r2SCAN+rVV10 gives H2 adsorption on the bare alpha-quartz SiO2(0001) slab capped by siloxane bridges (coverage 0.70 per nm², intact) (remark: not checked against measurements) an E_ads (negative for stable adsorption) of -0.04 eV. HSE06-D3//r2SCAN+rVV10 gives Si(OEt)4 adsorbed on Si(100)-(2×1), with one NH2 and one H on each dimer, and every NH2 on the same side of the row (coverage 0.85 per nm², intact) (remark: not checked against measurements) an E_ads (negative for stable adsorption) of -0.82 eV. ωB97M-V//r2SCAN+rVV10 predicts that TiCl4 on hydroxyl-covered monoclinic HfO2 (-111) with μ1-OH, bridging OH and H2O densities of 2.3, 2.3 and 2.3 nm⁻², respectively (coverage 0.76 per nm², intact) (remark: not checked against measurements; partly dissociated, with a bond stretched by over 18%; a bond of the surface opens) has an E_ads (negative for stable adsorption) of -2.39 eV.